DFT results

Within GGA-PBEsol, the beryllium–vacancy pair moving on the yttrium sublattice in C-type Y2O3 (path: the lowest for long-range travel, charge -4) (remark: the pair may not be bound; a rival form or path lies close; not checked against measurements) is found to have a lowest principal component of the activation elastic dipole tensor, transition state minus the orientation average of the ground state (positive if the crystal expands) of -4.3 eV, an intermediate principal component of the activation elastic dipole, saddle point minus orientation-averaged ground state (positive if it expands the crystal) of 1.1 eV and a maximum eigenvalue of the elastic dipole difference P_saddle − ⟨Pgs⟩, with ⟨ ⟩ the average over orientations (positive = expansive) of 10.0 eV.
Chlorine hopping between interstitial positions in theta-Al2O3 (path: the lowest for long-range travel along one line, charge +1) was studied in HSE06 hybrid DFT (remark: a rival form or path lies close; not checked against measurements), where its lowest principal component of the activation elastic dipole tensor, transition state minus the orientation average of the ground state (positive if the crystal expands) equals -10.7 eV, its intermediate principal component of the activation elastic dipole, saddle point minus orientation-averaged ground state (positive if it expands the crystal) equals -2.8 eV and its maximum eigenvalue of the elastic dipole difference P_saddle − ⟨Pgs⟩, with ⟨ ⟩ the average over orientations (positive = expansive) equals 5.6 eV.
Within GGA-PBEsol, N migration by the interstitial mechanism in anatase TiO2 (I41/amd) (path: the lowest for long-range travel within one plane, charge -1) (remark: not checked against measurements) is found to have a lowest principal component of the activation elastic dipole tensor, transition state minus the orientation average of the ground state (positive if the crystal expands) of -5.3 eV, an intermediate principal component of the activation elastic dipole, saddle point minus orientation-averaged ground state (positive if it expands the crystal) of -1.1 eV and a maximum eigenvalue of the elastic dipole difference P_saddle − ⟨Pgs⟩, with ⟨ ⟩ the average over orientations (positive = expansive) of 2.8 eV.
Within r2SCAN meta-GGA, chromium hopping between interstitial positions in CaF2 (Fm-3m) (path: the lowest for long-range travel, charge +1) (remark: depends on the cell's size; the supercell may bias an open shell's anisotropy; not checked against measurements) is found to have a lowest principal component of the activation elastic dipole tensor, transition state minus the orientation average of the ground state (positive if the crystal expands) of 0.3 eV, an intermediate principal component of the activation elastic dipole, saddle point minus orientation-averaged ground state (positive if it expands the crystal) of 7.2 eV and a maximum eigenvalue of the elastic dipole difference P_saddle − ⟨Pgs⟩, with ⟨ ⟩ the average over orientations (positive = expansive) of 14.1 eV.